According to r²SCAN + T-matrix and Boltzmann transport, Ge_Si in 3C-silicon carbide (space group F-43m) (neutral, defect concentration 1 × 10²⁰ cm⁻³) (remark: this method missed its lab check; may not be converged in the phonon mesh) has a drop in κ_lat at T = 300 K of 48 % and a thermal resistivity increment ΔW (300 K) of 1.8 m K/kW.
According to PBEsol (partly with r²SCAN force constants) + T-matrix and Boltzmann transport, Mo_C in C (carbon) (space group Fd-3m) (1 × 10²⁰ cm⁻³ defects in the +1 charge state, 1 unpaired electron each, excluding scattering by free carriers) (remark: the same calculation in r2SCAN missed its lab check on dopants that give free carriers; leaves out scattering by the defect's spin or reorientation; rough, as its electronic state depends on the k-points; sensitive to a small gap between the defect's levels) has a drop in κ_lat at T = 300 K of 86 % and a thermal resistivity increment ΔW (300 K) of 2.7 m K/kW.